{"compound": "Al-on-Si substitution near the SiO2/polar Al0.25Ga0.75N interfaces", "system": "3.8 Å into amorphous SiO2 from interface 2 (N face, (000-1), of Al0.25Ga0.75N), site bonded to 4 O", "method": "HISS", "remark": "one site in one model; the same calculation in HSE06 missed its lab check", "(0/-1) charge transition level above the VBM of Al0.25Ga0.75N [eV]": 0.64}